Computed values

atomic N adsorbed on chlorinated α-Al2O3(0001), with 5.1 terminal Cl and 5.1 bridging OH per nm², coverage 0.73 per nm²
functional: r²SCAN+rVV10 in VASP
remark: not checked against measurements; at best metastable, as a reacted form is lower in r2SCAN+rVV10
binding energy to the surface (negative if bound): -0.08 eV
E(adsorbate/surface) − E(surface) − ½E(N<sub>2</sub>): 4.70 eV

HfZrO<sub>4</sub> (HZO) (Pc), F<sub>O</sub>-Ti<sub>Hf</sub> complex, polar orthorhombic phase, Hf and Zr in alternate (001) planes, charge +2, spin 1/2, on the O site with 1 Hf and 2 Zr at a mean 2.11 Å, about C1 symmetry, nucleus: Zr with 7 O at 2.02 to 2.36 Å, 2.36 Å from the atom with the most spin
functional: DD-PBE0 on HSE06 geometries
remark: hardly checked against measurements for such a metal; the isotropic part lacks core polarization
⁹¹Zr anisotropic hyperfine coupling constant b (A∥ = a + 2b): -0.65 MHz

graphene with an adsorbed Nb_6 cluster, lowest-energy structure lying parallel to the surface
functional: r²SCAN+rVV10
shortest Nb-Nb distance in the cluster: 2.29 angstrom
distance to the nearest surface C atom: 2.21 angstrom
q<sub>B</sub>(cluster): 2.53 e
Hirshfeld-partitioned net spin moment on the supported cluster: 1.7 μB
energy to detach the cluster from the support with its shape held frozen (positive if bound): 4.86 eV

amorphous InGaZnO_x (In/Ga/Zn molar ratio 3/2/1), Ga atom (bonded to 4 O; 3.33 Å from the defect) at interstitial H (charge +1; as a hydroxyl; nearest metals In at 2.5 Å, In at 2.5 Å, In at 2.6 Å, In at 3.1 Å and Ga at 3.3 Å)
functional: r²SCAN
remark: not checked against measurements; a learned potential made the glass; without the cell's charged background, about 0.2 eV higher per unit of positive charge; with the core hole its sign may differ
Ga 1s BE shift (initial state only) vs. mean Ga BE of the defect-free film: 0.00 eV
initial-state ΔBE(Ga 1s) vs. the same atom without the defect: 0.04 eV